Calculated properties

NaAgN₂O₄(100) surface (space group Fdd2), 5.8 Å film
functional: PET-OMAD-S+D3(BJ) (machine-learned potential)
surface energy γ: 0.28 J/m2

orthorhombic gersdorffite (NiAsS), (010) facet, 5.6 Å film
functional: HSE
remark: doubtful: it includes the strain energy of another functional's geometry
surface energy γ: 0.69 J/m2

MnFeSn₄(100) surface (space group I422), 12.9 Å film
functional: r²SCAN
remark: doubtful: it includes the strain energy of another functional's geometry
surface energy γ: 0.86 J/m2

TaRuCoGa(110) surface (space group F4̄3m), 4.3 Å film
functional: r²SCAN
remark: doubtful
surface energy γ: 2.28 J/m2

Y₂Pt₆Si(001) surface (space group C2/m), 11.7 Å film
functional: r2SCAN+SOC
remark: doubtful: it includes the strain energy of another functional's geometry
surface energy γ: 0.99 J/m2

MgSc2Co (space group P4/mmm), (110) surface, 6.6 Å film
functional: WC
remark: doubtful: it includes the strain energy of another functional's geometry
surface energy γ: 1.37 J/m2

Sc₃Pd₇(100) surface (space group C2/m), 7.0 Å film
functional: r²SCAN
surface energy γ: 1.53 J/m2

ZrTiPd(101) surface (space group P4/mmm), 12.2 Å film
functional: r²SCAN
surface energy γ: 2.04 J/m2

Ti₂GaC(112̄0) surface (space group R3m), 7.6 Å film
functional: HSE
remark: doubtful: it includes the strain energy of another functional's geometry
surface energy γ: 2.58 J/m2

Ni₈Te(001) surface (space group I4/mmm), 5.4 Å film
functional: GGA-PBEsol
surface energy γ: 2.02 J/m2

CaScSe₂(100) surface (space group P4/nmm), 6.0 Å film
functional: r²SCAN
surface energy γ: 0.90 J/m2

Zn2GeTe4 (space group I-42m), (101) surface, 21.3 Å film
functional: PET-OMAD-S (machine-learned potential)
surface energy γ: 0.28 J/m2

Ti₄GaS₈(001) surface (space group F4̄3m), 14.8 Å film
functional: SevenNet-l3i5 (machine-learned potential)
surface energy γ: 0.22 J/m2

Nb₄AlGeC₂(112̄0) surface (space group P6̄m2), 7.9 Å film
functional: vdW-DF3-opt2
remark: doubtful: it includes the strain energy of another functional's geometry
surface energy γ: 2.71 J/m2

ordered CdSe₀.₇₅Te₀.₂₅(112̄0) surface (space group R3m), 6.6 Å film
functional: GGA-PBEsol
surface energy γ: 0.33 J/m2

BaFe₂Si₂(100) surface (space group I4/mmm), 8.1 Å film
functional: PET-OMat-S (machine-learned potential)
surface energy γ: 0.96 J/m2